DFT results

1. low-density a-InGaZnO4 (ρ = 5.53 g/cm³), O atom (bonded to 2 Ga and 1 Zn at 1.82 to 2.03 Å) (the lower in coupling of 2 such), undefected host, quenched structure no. 8: r2SCAN meta-GGA (remark: such values missed their lab check; a learned potential made the glass) ¹⁷O quadrupole coupling C_Q (eQV_zz/h) 5.09 MHz, asymmetry parameter η of the electric field gradient tensor 0.45